{"compound": "TaSiCSn", "space_group": "Pmm2", "system": "(001)-plane biaxial strain: -1.6%", "method": "GGA-PBEsol", "density of states within about 0.2 eV of the Fermi level [states/eV per atom]": 0.482, "mean Fermi velocity [10⁵ m/s]": 4.264, "mean in-plane stress, positive in tension [GPa]": -4.076}
{"compound": "SiC", "space_group": "P63/mmc", "method": "SCAN", "density of states within about 0.2 eV of the Fermi level [states/eV per atom]": 0.077}
{"compound": "NaCu2", "space_group": "P6/mmm", "method": "GGA-PBE", "density of states within about 0.2 eV of the Fermi level [states/eV per atom]": 0.286}
{"compound": "Zn4ZrBi2As2", "space_group": "P4/mmm", "method": "r²SCAN+SOC", "density of states within about 0.2 eV of the Fermi level [states/eV per atom]": 0.323}
{"compound": "KTiOSe", "space_group": "Pmm2", "system": "(100)-plane biaxial strain: +1.5%", "method": "GGA-PBEsol", "density of states within about 0.2 eV of the Fermi level [states/eV per atom]": 0.548, "mean Fermi velocity [10⁵ m/s]": 2.017, "spin polarisation near the Fermi level [%]": 95.56, "largest spin moment on one atom [μB]": 0.573, "mean in-plane stress, positive in tension [GPa]": 1.394}
{"compound": "Li2CdPb", "space_group": "Fm-3m", "method": "GGA-PBE", "density of states within about 0.2 eV of the Fermi level [states/eV per atom]": 0.341, "mean Fermi velocity [10⁵ m/s]": 10.40, "shear modulus (Hill average) [GPa]": 16.52, "Young's modulus (Hill average) [GPa]": 42.56, "elastic constant C11 [GPa]": 41.83, "elastic constant C12 [GPa]": 29.22}
{"compound": "FeCoPd", "space_group": "P3m1", "system": "uniaxially strained by -1% along [0001]", "method": "GGA-PBEsol", "density of states within about 0.2 eV of the Fermi level [states/eV per atom]": 1.174, "mean Fermi velocity [10⁵ m/s]": 2.438, "spin polarisation near the Fermi level [%]": -71.07, "largest spin moment on one atom [μB]": 2.704, "energy relative to the unstrained cell [meV/atom]": 0.811, "uniaxial stress, positive in tension [GPa]": -2.066}
{"compound": "InSn", "space_group": "P63/mmc", "system": "+1% biaxial strain in the (11-20) plane, other dimensions held", "method": "PBE+D3(BJ)", "remark": "doubtful", "density of states within about 0.2 eV of the Fermi level [states/eV per atom]": 0.567, "mean Fermi velocity [10⁵ m/s]": 10.59}
{"compound": "Mg2PtPd", "space_group": "Fm-3m", "system": "uniaxially strained by +1% along [111]", "method": "r2SCAN meta-GGA", "density of states within about 0.2 eV of the Fermi level [states/eV per atom]": 0.346, "mean Fermi velocity [10⁵ m/s]": 8.124, "energy relative to the unstrained cell [meV/atom]": 0.870, "uniaxial stress, positive in tension [GPa]": 1.806}
{"compound": "WVP2I2", "space_group": "P-6m2", "method": "rev-vdW-DF2", "density of states within about 0.2 eV of the Fermi level [states/eV per atom]": 1.172}
{"compound": "vanadium disilicide (VSi2)", "space_group": "I4/mmm", "method": "GGA-PBEsol", "density of states within about 0.2 eV of the Fermi level [states/eV per atom]": 0.413, "mean Fermi velocity [10⁵ m/s]": 4.951}
{"compound": "Ta4VCN4", "space_group": "Cm", "method": "r2SCAN meta-GGA", "density of states within about 0.2 eV of the Fermi level [states/eV per atom]": 0.388}
{"compound": "Ti2V2Si3Ge", "space_group": "Pm", "system": "uniaxially strained by -1.2% along [100]", "method": "GGA-PBE", "density of states within about 0.2 eV of the Fermi level [states/eV per atom]": 0.720, "energy relative to the unstrained cell [meV/atom]": 1.713, "uniaxial stress, positive in tension [GPa]": -3.126}
{"compound": "TiW3", "space_group": "C2/m", "system": "uniaxially strained by +1% along [010]", "method": "GGA-PBEsol", "density of states within about 0.2 eV of the Fermi level [states/eV per atom]": 0.688, "energy relative to the unstrained cell [meV/atom]": 1.229, "uniaxial stress, positive in tension [GPa]": 2.575}
{"compound": "CaSnS3", "space_group": "P4mm", "system": "keeping the CaTiS3 lattice", "method": "GGA-PBEsol", "density of states within about 0.2 eV of the Fermi level [states/eV per atom]": 0.130}
{"compound": "W7Co", "space_group": "Im-3m", "method": "GGA-PBE", "density of states within about 0.2 eV of the Fermi level [states/eV per atom]": 0.704, "spin polarisation near the Fermi level [%]": -11.07, "largest spin moment on one atom [μB]": 1.391}